1. subsurface interstitial O under the N-terminated ε-TaN(10-11) surface, the most weakly bound atom of an adsorbed layer of 4.8 O atoms/nm² (4 per cell), with the others left on the surface, most stable site 2.15 to 4.3 Å deep: rev-vdW-DF2 frequency ν of the softest of the three localized O modes with the host held fixed 638 cm^-1, second lowest of the three O normal-mode frequencies in a rigid host 666 cm^-1, highest of the three O normal-mode frequencies in a rigid host 685 cm^-1
2. first-order saddle point for O diffusion into the stepped Ir(211) surface, adsorbed oxygen at 5.5 atoms per nm² (4 per cell), only the most loosely bound atom going subsurface, between its most favorable sites on the surface and at most 2.15 Å below it: rev-vdW-DF2 (remark: the highest saddle may be that of a move along the surface; rough, as the saddle is mainly a motion of other atoms; the saddle leads to a state with a displaced host atom) lower transverse-mode frequency of oxygen in the rigid-lattice approximation 412 cm^-1, higher of the two O vibrational frequencies perpendicular to the path (host atoms fixed) 537 cm^-1